First-principles data

Formula  Symmetry  Case  Functional  Remark  Energy of formation [eV per atom]  measured
intermetallic Ti3MoPd2  P-3m1, No. 164  -  DFT-PBEsol  -  -0.44  -
gold antimonide AuSb4  I4_1/a, No. 88  -  DFT-r2SCAN  -  0.18  -
Ag3BiSe4  P-43m  -  DFT-PBEsol  -  -0.03  -
intermetallic La5Sn3  P6_3/mcm, No. 193  -  DFT-PBEsol  -  -0.70  -
Na3Cu3P2Se2S6  P1, No. 1  -  MACE-MPA-0 (machine-learned potential)  -  -0.54  -
PbCd3S3Te  R3m, No. 160  -  MACE-MPA-0 (machine-learned potential)  -  -0.50  -
Co4CdIn3  P4/mmm  -  DFT-HSE06  -  0.45  -
CsCdCO3F  P-6m2, No. 187  -  BLYP  -  -1.71  -
hafnium zirconium nitride Hf2ZrN  Cmmm, No. 65  -  DFT (LDA)  -  -1.16  -
scandium ruthenium gallium germanide Sc3RuGa3Ge2  P-62m, No. 189  -  DFT-PBEsol  -  -0.75  -
C6Br3F3  C2/c, No. 15  -  rev-vdW-DF2  -  -0.41  -
Mg6NAsBi2  Fm-3m, No. 225  -  MACE-MPA-0 (machine-learned potential)  -  -0.41  -
lithium strontium gold oxide LiSr2AuO4  P4/mmm, No. 123  -  SevenNet-l3i5 (machine-learned potential)  -  -1.87  -
barium copper silicide BaCu2Si  R3m, No. 160  -  DFT-PBEsol  -  -0.25  -
La4SbSe2S  Fmmm  -  DFT-PBEsol  -  -1.85  -
barium lanthanum nitride BaLaN  P4/nmm, No. 129  -  SevenNet-0 (machine-learned potential)  doubtful: it relaxed to a cell whose proportions differ from the given one's by over 8%  -0.86  -
europium copper phosphide EuCu4P3  P4/mmm, No. 123  -  DFT-PBEsol  -  -0.52  -
MgCd4S3Se2  C2/m, No. 12  -  PET-OMat-S (machine-learned potential)  -  -0.65  -
Li2RaPbSe4  I-42m  -  MS0  -  -1.14  -
intermetallic FePt6Hg  P4/mmm, No. 123  -  DFT-PBEsol  -  -0.09  -
ordered Al0.25In0.75S  C2/m, No. 12  Cm order with 0% unlike pairs  DFT-r2SCAN  doubtful: it includes the strain energy of another functional's geometry  -0.75  -
silicon disulfide  C2/c, No. 15  -  DFT-HSE06  -  -0.47  SiS2 (Ibam): formation enthalpy -250.6 kJ/mol (298 K)
Cd3Zn3SSe5  P3m1, No. 156  -  DFT-PBEsol  -  -0.59  -
intermetallic Fe3CoNi12  P4/mmm, No. 123  -  DFT-r2SCAN  -  -0.09  -
Mn2Fe3Co2  Cm  -  N12  doubtful: it includes the strain energy of another functional's geometry  0.08  -
MgLaYO4  Aem2  -  SCAN  doubtful: it includes the strain energy of another functional's geometry  -3.56  -
lithium ruthenium carbide LiRu3C  Pm-3m, No. 221  -  DFT-PBEsol  -  0.31  -
In4AlP4Sb  R3m  -  DFT-PBEsol  -  -0.19  -
MnRh3Al2  P4/mmm  -  DFT-PBEsol  not the ground state  -0.78  -
palladium platinum zinc oxide Pd2PtZn2O8  C2/m, No. 12  -  DFT-PBEsol  -  -0.76  -
hafnium bismuth arsenide Hf6Bi2As  P-62m, No. 189  -  r²SCAN+SOC  -  -0.37  -
Al5GaAs5Se  P1, No. 1  -  PET-OMat-S (machine-learned potential)  -  -0.24  -